Crystal & Method & Remark & Result \\
\hline
Fm-3m InTe(100) on Pm-3n Cr3Si(100) & r2SCAN+rVV10 & - & W$_{sep}$ 2.61 J m-2; shortest distance across the interface 2.65 Å; contact potential across the interface 0.47 eV \\
SnO$_{2}$ (100) (P4$_{2}$/mnm) with a Hf$_{2}$Ge (211) (I4/mcm) overlayer & r2SCAN+rVV10 & this method failed a lab check: work of separation & W$_{sep}$ 3.93 J m-2 \\
Al$_{2}$O$_{3}$ (0001) (R$\bar{3}$c) with an YbPd (111) (Pm$\bar{3}$m) overlayer & r2SCAN+rVV10 & this method failed a lab check: work of separation & W$_{sep}$ 2.98 J m-2 \\
Fd-3m Bi2Ir2O7(111) on Im-3m Cr(111) & r2SCAN+rVV10 & - & W$_{sep}$ 3.66 J m-2; shortest distance across the interface 1.87 Å; contact potential across the interface 2.02 eV \\
Cu$_{3}$NbSe$_{4}$ (100) (P$\bar{4}$3m) with a W (110) (Im$\bar{3}$m) overlayer & r2SCAN+rVV10 & this method failed a lab check: work of separation & W$_{sep}$ 2.01 J m-2 \\
Si$_{2}$N$_{2}$O (010) (Cmc2$_{1}$) with an InF$_{3}$ (0001) (R$\bar{3}$c) overlayer & r2SCAN+rVV10 & - & W$_{sep}$ 1.72 J m-2; shortest distance across the interface 1.61 Å; interface dipole potential -0.22 eV \\
film of Sr (111) on VC (001) & r2SCAN+rVV10 & - & W$_{sep}$ 1.64 J m-2; work of adhesion (capped at twice the metal surface energy) 0.86 J m-2; Young contact angle θ$_{Y}$ 0 deg; vertical distance across the interface 2.47 Å \\
Cu$_{6}$Sn$_{5}$ (100) (C2/c) with a W (110) (Pm$\bar{3}$n) overlayer & r2SCAN+rVV10 & - & W$_{sep}$ 3.87 J m-2; shortest distance across the interface 2.61 Å; contact potential across the interface 0.26 eV \\
Bi(0001) on CaMoO4(112) (scheelite structure) & r2SCAN+rVV10 & this method failed a lab check: a work of adhesion's change between two substrates & W$_{sep}$ 0.32 J m-2; work of adhesion (capped at twice the metal surface energy) 0.32 J m-2 \\
LaSeF (0001) (P6$_{3}$/mmc) with a PtSe$_{2}$ (0001) (P$\bar{3}$m1) overlayer & r2SCAN+rVV10 & this method failed a lab check: work of separation & W$_{sep}$ 0.21 J m-2 \\
SrHfO$_{3}$ (010) (Pnma) with a ZnGa$_{2}$O$_{4}$ (100) (Fd$\bar{3}$m) overlayer & r2SCAN+rVV10 & - & W$_{sep}$ 2.07 J m-2; shortest distance across the interface 1.90 Å; interface dipole potential 1.04 eV \\
Im-3m Mo(110) on Pbcn W2C(111) & r2SCAN+rVV10 & - & W$_{sep}$ 5.08 J m-2; shortest distance across the interface 2.17 Å; contact potential across the interface 0.21 eV \\
GeSb$_{2}$Te$_{4}$ (0001) (R$\bar{3}$m) with a PrHg (110) (Pm$\bar{3}$m) overlayer & r2SCAN+rVV10 & this method failed a lab check: work of separation & W$_{sep}$ 1.41 J m-2 \\
film of Bi (0001) on VSi$_{2}$ (0001) & r2SCAN+rVV10 & - & W$_{sep}$ 0.81 J m-2; work of adhesion (capped at twice the metal surface energy) 0.62 J m-2; Young contact angle θ$_{Y}$ 0 deg; vertical distance across the interface 2.64 Å \\
La(111) on TiSi2(111) (C49 structure) & r2SCAN+rVV10 & this method failed its lab check & W$_{sep}$ 2.82 J m-2; work of adhesion (capped at twice the metal surface energy) 1.70 J m-2; Young contact angle θ$_{Y}$ 0 deg \\
Cmcm Hf3AlN(010) on Fm-3m Co(111) & r2SCAN+rVV10 & - & W$_{sep}$ 4.57 J m-2; shortest distance across the interface 2.49 Å; contact potential across the interface -0.87 eV \\
InSe (0001) (P6$_{3}$/mmc) with a Pr$_{2}$O$_{2}$S (0001) (P$\bar{3}$m1) overlayer & r2SCAN+rVV10 & - & W$_{sep}$ 0.45 J m-2; shortest distance across the interface 3.32 Å; interface dipole potential 0.24 eV \\
Cd(0001) on La2SiO5(100) (X1 oxyorthosilicate structure) & r2SCAN+rVV10 & this method failed a lab check: a work of adhesion's change between two substrates & W$_{sep}$ 0.74 J m-2; work of adhesion (capped at twice the metal surface energy) 0.74 J m-2; Young contact angle θ$_{Y}$ 53 deg \\
Xe (111) (Fm$\bar{3}$m) with a GeSb$_{2}$Te$_{4}$ (0001) (R$\bar{3}$m) overlayer & r2SCAN+rVV10 & - & W$_{sep}$ 0.17 J m-2; shortest distance across the interface 4.39 Å; interface dipole potential 0.12 eV \\
C2/m As2Te3(001) on R-3m SnSb2Te4(0001) & r2SCAN+rVV10 & - & W$_{sep}$ 0.31 J m-2; shortest distance across the interface 3.35 Å; interface dipole potential 0.08 eV \\
P3121 AlPO4(0001) on P42/mbc SeO2(100) & r2SCAN+rVV10 & - & W$_{sep}$ 0.55 J m-2; shortest distance across the interface 1.80 Å; interface dipole potential 1.46 eV \\
R-3m KSmS2(10-14) on R-3m LiRhO2(10-14) & r2SCAN+rVV10 & - & W$_{sep}$ 1.11 J m-2; shortest distance across the interface 2.41 Å; interface dipole potential -0.37 eV \\
film of W (110) on C49-structured TiSi$_{2}$ (111) & r2SCAN+rVV10 & this method failed its lab check & W$_{sep}$ 4.32 J m-2; work of adhesion (capped at twice the metal surface energy) 4.32 J m-2; Young contact angle θ$_{Y}$ 84 deg \\
LaAlO$_{3}$ (11$\bar{2}$0) (R$\bar{3}$c) with an InAs (110) (F$\bar{4}$3m) overlayer & r2SCAN+rVV10 & - & W$_{sep}$ 0.79 J m-2; shortest distance across the interface 2.17 Å; interface dipole potential 0.54 eV \\